Computed values

According to r2SCAN+rVV10//rev-vdW-DF2, HCN* on CH-precovered Ru(0001), 9.8 CH nm⁻² (periodic surface cell of 1.02 square nanometres) (remark: the same calculation in rev-vdW-DF2 missed its lab check on clean surfaces) has an adsorption energy ΔE_ads (exothermic negative) of -1.57 eV and a ΔΔE_ads vs. clean surface (positive = weaker binding) of 0.73 eV.
At the RPA+rSE@PBEsol//r2SCAN+rVV10 level, H2O adsorbed on 4H-SiC(0001), with one OH on each top Si atom (coverage 1.02 per nm², intact) (remark: not checked against measurements; an idealized termination) shows an adsorbate binding energy E_b (more negative = stronger binding) of -0.44 eV.
At the RPA@PBEsol//r2SCAN+rVV10 level, H2O on clean C54-TiSi2(001) (molecularly adsorbed at 0.64 per nm²) (remark: not checked against measurements; the thin slab distorts; the surface is metastable, as it has a lower form) shows an adsorbate binding energy E_b (more negative = stronger binding) of -0.82 eV.
According to optB88-vdW//rev-vdW-DF2, Mo(CO)6* on NH-precovered Mo(110), 9.1 NH nm⁻² (periodic surface cell of 1.75 square nanometres) (remark: the same calculation in rev-vdW-DF2 missed its lab check on clean surfaces) has an adsorption energy ΔE_ads (exothermic negative) of -3.60 eV and a ΔΔE_ads vs. clean surface (positive = weaker binding) of 0.80 eV.
At the vdW-DF2 level, EtOH adsorbed on W(110), with half a layer of O in threefold hollows (2×1) (molecularly adsorbed at 0.88 per nm²) (remark: not checked against measurements) shows an adsorbate binding energy E_b (more negative = stronger binding) of -0.68 eV.
According to HSE06-D3//r2SCAN+rVV10, octafluorocyclobutane adsorbed on hydroxylated wurtzite ZnO(10-10), with 3.0 terminal OH, 3.0 bridging OH and 3.0 H2O per nm² (molecularly adsorbed at 0.75 per nm²) (remark: not checked against measurements) has an adsorbate binding energy E_b (more negative = stronger binding) of -0.35 eV.
At the ωB97M-V//r2SCAN+rVV10 level, SiMe3(NMe2) adsorbed on hydroxylated monoclinic ZrO2(-111), with 4.5 bridging OH per nm² (molecularly adsorbed at 0.75 per nm²) (remark: not checked against measurements; a bond of the surface opens) shows an adsorbate binding energy E_b (more negative = stronger binding) of -1.07 eV.
At the vdW-DF2 level, trifluoroacetylacetone (enol) adsorbed on bare Ir(111) (coverage 0.98 per nm², intact) (remark: the same calculation in r2SCAN+rVV10 missed its lab check) shows an adsorbate binding energy E_b (more negative = stronger binding) of -0.64 eV.
According to rev-vdW-DF2, bis(N,N'-diisopropylacetamidinato)manganese adsorbed on bare Cu(111) (molecularly adsorbed at 0.67 per nm²) (remark: the same calculation in r2SCAN+rVV10 missed its lab check; partly dissociated, with a bond stretched by over 18%) has an adsorbate binding energy E_b (more negative = stronger binding) of -1.40 eV.
According to ωB97M-V//r2SCAN+rVV10, (3-aminopropyl)triethoxysilane adsorbed on hydroxylated anatase TiO2(001), with 4.7 terminal OH per nm² (coverage 0.78 per nm², intact) (remark: not checked against measurements; the real surface's reconstruction is left out) has an adsorbate binding energy E_b (more negative = stronger binding) of -1.91 eV.
At the HSE06-D3//r2SCAN+rVV10 level, W(NtBu)2(NMe2)2 adsorbed on Si(100)-(2×1), with one OH and one H on each dimer, and every OH on the same side of the row (molecularly adsorbed at 0.42 per nm²) (remark: not checked against measurements) shows an adsorbate binding energy E_b (more negative = stronger binding) of -0.98 eV.
At the r2SCAN+rVV10//rev-vdW-DF2 level, cyclo[CH2CH2CH2CH2CH2] adsorbed on N/Ti-terminated TiN(100) (remark: the same calculation in rev-vdW-DF2 missed its lab check) shows an adsorption energy ΔE_ads (exothermic negative) of -0.55 eV and a formation energy w.r.t. CH4(g) + H2(g) of 3.38 eV.
At the ωB97M-V//r2SCAN+rVV10 level, Si(NCO)4 adsorbed on α-cristobalite SiO2(101) with 4.9 single silanols per nm² (coverage 0.61 per nm², intact) (remark: the same calculation in r2SCAN+rVV10 missed its lab check) shows an adsorbate binding energy E_b (more negative = stronger binding) of -0.90 eV.
At the rev-vdW-DF2//r2SCAN+rVV10 level, Sn(NMe2)4 adsorbed on bare AlN(10-10) (molecularly adsorbed at 0.59 per nm²) (remark: not checked against measurements; at best metastable, as a reacted form is lower in r2SCAN+rVV10) shows an adsorbate binding energy E_b (more negative = stronger binding) of -4.82 eV.
According to rev-vdW-DF2, AlCl2I adsorbed on Al/Ni-terminated NiAl(110) (remark: this method missed its lab check; a pose with a barely broken bond is lower; some starts fell apart, so it may be short-lived) has an adsorption energy ΔE_ads (exothermic negative) of -1.83 eV and a formation energy taking Al(s), HCl(g), HI(g) and H2(g) as the reference states of -4.73 eV.
According to RPA@PBEsol//r2SCAN+rVV10, MoO2Cl2 on a distorted clean cubic TaN(100) surface (molecularly adsorbed at 0.65 per nm²) (remark: not checked against measurements; the thin slab distorts; the surface is metastable, as it has a lower form) has an adsorbate binding energy E_b (more negative = stronger binding) of -6.35 eV.
At the RPBE-D3//r2SCAN+rVV10 level, CO2 adsorbed on the (0001) face of β-Si3N4 carrying 6.0 × 10¹⁴ cm⁻² OH and 6.0 × 10¹⁴ cm⁻² NH (molecularly adsorbed at 0.67 per nm²) (remark: not checked against measurements; the surface is metastable, as it has a lower form) shows an adsorbate binding energy E_b (more negative = stronger binding) of -0.24 eV.
According to ωB97M-V//r2SCAN+rVV10, imidazole adsorbed on diamond(100)-(2×1), with one H on each dimer atom (molecularly adsorbed at 0.99 per nm²) (remark: not checked against measurements) has an adsorbate binding energy E_b (more negative = stronger binding) of -0.44 eV.
At the RPBE-D3//r2SCAN+rVV10 level, PH3 adsorbed on bare α-Al2O3(0001) (coverage 0.73 per nm², intact) (remark: not checked against measurements) shows an adsorbate binding energy E_b (more negative = stronger binding) of -0.86 eV.
At the r2SCAN+rVV10 level, TiCl4 on (2×2)-reconstructed InP(100) with one H per surface P dimer (molecularly adsorbed at 0.72 per nm²) (remark: not checked against measurements) shows an adsorbate binding energy E_b (more negative = stronger binding) of -1.06 eV.
According to HSE06-D3//r2SCAN+rVV10, MoO2Cl2 adsorbed on chlorinated m-HfO2(-111) (2.3 nm⁻² terminal Cl, 6.9 nm⁻² bridging Cl) (molecularly adsorbed at 0.76 per nm²) (remark: not checked against measurements) has an adsorbate binding energy E_b (more negative = stronger binding) of -0.67 eV.
According to rev-vdW-DF2, MoF6 on Mo/N-terminated β-Mo2N(001) (remark: this method missed its lab check) has an adsorption energy ΔE_ads (exothermic negative) of -3.83 eV and a formation energy (reference species: Mo(s), HF(g), H2(g)) of -5.27 eV.
At the r2SCAN+rVV10//rev-vdW-DF2 level, SiCl2 adsorbed on Rh(211) with an Si precoverage of 23.4 nm⁻² (periodic surface cell of 1.07 square nanometres) (remark: the same calculation in rev-vdW-DF2 missed its lab check on clean surfaces; the surface itself rearranges; the layer rearranges into a lower form than its reference; an adsorbed state may be short-lived; the layer has a lower arrangement that the search missed; the slab's lower magnetic state isn't used) shows an adsorption energy ΔE_ads (exothermic negative) of -0.83 eV and a ΔΔE_ads vs. clean surface (positive = weaker binding) of 3.68 eV.
At the ωB97M-V//r2SCAN+rVV10 level, BCl3 adsorbed on fluorinated rutile SnO2(110), with 4.7 terminal F and 4.7 bridging F per nm² (coverage 0.78 per nm², intact) (remark: not checked against measurements; depends on the slab's thickness; at best metastable, as a reacted form is lower in r2SCAN+rVV10) shows an adsorbate binding energy E_b (more negative = stronger binding) of -0.43 eV.
According to optB88-vdW//rev-vdW-DF2, the Al(iPrAMD)(CH3)2 adsorbate on (110)-oriented CoAl with a mixed Al–Co outermost layer (iPr-amd: N,N'-diisopropylacetamidinate) (remark: the same calculation in rev-vdW-DF2 missed its lab check) has an adsorption energy ΔE_ads (exothermic negative) of -1.41 eV and a formation energy taking Al(s), CH4(g), NH3(g) and H2(g) as the reference states of 4.95 eV.
According to RPBE//rev-vdW-DF2, SiCl3OC(CH3)(CHC(CH3)(O)) adsorbed on Si-terminated MnP-type RhSi(011) (axes b < a < c) (remark: the same calculation in rev-vdW-DF2 missed its lab check; a lower, chelated state may have been missed) has an adsorption energy ΔE_ads (exothermic negative) of -0.37 eV and a formation energy referenced to gas-phase CH4, H2O, SiH4, HCl and H2 of 3.68 eV.
According to ωB97M-V//r2SCAN+rVV10, SiH2Cl2 on an isolated monolayer of WSe2 (molecularly adsorbed at 0.66 per nm²) (remark: not checked against measurements) has an adsorbate binding energy E_b (more negative = stronger binding) of -0.40 eV.
At the rev-vdW-DF2//r2SCAN+rVV10 level, SiMe2(NMe2)2 adsorbed on fluorinated β-Ga2O3(010), with 2.9 terminal F and 8.7 bridging F per nm² (molecularly adsorbed at 0.73 per nm²) (remark: not checked against measurements; the surface is metastable, as it has a lower form) shows an adsorbate binding energy E_b (more negative = stronger binding) of -2.06 eV.
At the rev-vdW-DF2 level, AlH2Cl adspecies on the Al termination of Al3Ti(110) (remark: this method missed its lab check) shows an adsorption energy ΔE_ads (exothermic negative) of -1.89 eV and a formation energy (reference species: Al(s), HCl(g), H2(g)) of -2.07 eV.
According to rev-vdW-DF2, NH3 adsorbed on Al-terminated θ-CuAl2(001) (remark: this method missed its lab check) has an adsorption energy ΔE_ads (exothermic negative) of -0.91 eV.
According to HSE06-D3//r2SCAN+rVV10, N2O adsorbed on hydroxylated hexagonal La2O3(0001), with 10.0 OH per nm² (coverage 0.83 per nm², intact) (remark: not checked against measurements; one of several forms of this termination; the surface is metastable, as it has a lower form) has an adsorbate binding energy E_b (more negative = stronger binding) of -0.32 eV.
According to HSE06-D3//r2SCAN+rVV10, Hf(OMe)4 adsorbed on amorphous Si2N2O with 1.7 NH2, 3.4 OH and 3.4 NH per nm² (coverage 0.85 per nm², intact) (remark: not checked against measurements; one small patch, and a learned potential made the glass; counts from the monomer, though the vapour can be largely dimers; the surface is metastable, as it has a lower form) has an adsorbate binding energy E_b (more negative = stronger binding) of -1.56 eV.